First-principles data

Crystal, Symmetry, Case, Functional, Mean O–B distance (defect O to 2 B neighbours) [Å]
h-BN, P63/mmc, "O on N's site next to a vacancy of B, at the measured lattice, charge -2, C2 symmetry", HSE06, 1.373